Formula  Symmetry  System  Method  Remark  Frequency of the lowest Γ-point optical mode (negative values denote imaginary frequencies) [1/cm]
BaMnGe  P4/nmm  -1% biaxial strain in the (100) plane  r²SCAN  doubtful: this method may have relaxed the cell to another structure than the given one  62.02